compound & symmetry & case & functional & remark & result \\
\hline
adjacent in-plane (P_Se)2 pair in free-standing monolayer 2H-WSe₂ & - & - & dielectric-dependent range-separated hybrid r2SCAN & depends on the cell's size; a charge is only barely stable; such values missed their lab check & transition level above valence band (+1/0) 0.04 eV; transition level below conduction band (+1/0) 2.54 eV; transition level relative to the vacuum level (+1/0) -5.73 eV \\
α-quartz silica & - & gallium–sulfur complex (Ga_Si–S_O), ground-state configuration in each charge state & r2SCAN & not checked against measurements & transition level above valence band (0/-1) 2.06 eV; pressure coefficient of the transition level's height above the valence band (0/-1) 54 meV/GPa; pressure coefficient of the transition level's depth below the conduction band (0/-1) 39 meV/GPa \\
2H-MoTe2 & P63/mmc & interstitial Au & DD-RSH-CAM & a lower state may be missing; spin-orbit coupling matters here, and is left out; less sure for a partly filled d or f shell; a charge may not be stable; this method missed its lab check & transition level above valence band (+1/0) 0.89 eV; transition level below conduction band (+1/0) 0.25 eV; transition level above valence band (0/-1) 0.97 eV; transition level below conduction band (0/-1) 0.17 eV \\
rhombohedral barium titanate & - & ruthenium interstitial & DD-RSH-CAM & not converged with the cell's size; a lower state may be missing; less sure for a partly filled d or f shell; an unsure finite-size correction; the carriers may be the host's own; a charge may not be stable; this method missed its lab check & transition level above valence band (+6/+4) 0.67 eV; transition level below conduction band (+6/+4) 4.52 eV \\